Formula	System	Method	Remark	Spin-up RA product [fΩ m²]	Spin-down specific resistance [fΩ m²]
Co-decorated Σ9 (221)[1-10] symmetric tilt grain boundary in fcc Ir	substituted for Ir, areal solute concentration 2.25 atoms/nm²	r2SCAN + Landauer transport	this method missed its lab check on pure metals' clean boundaries; the functionals differ widely on the added resistance; what a magnetic solute adds depends strongly on the functional; may not be converged	1.59	1.45
Co solute at the fcc Rh Σ3 (112)[1-10] STGB	substituted for Rh, areal solute concentration 5.65 atoms/nm²	PBEsol + Landauer transport	the same calculation in r2SCAN missed its lab check on pure metals' clean boundaries; the functionals differ widely on the added resistance; what a magnetic solute adds depends strongly on the functional; may not be converged	0.793	0.867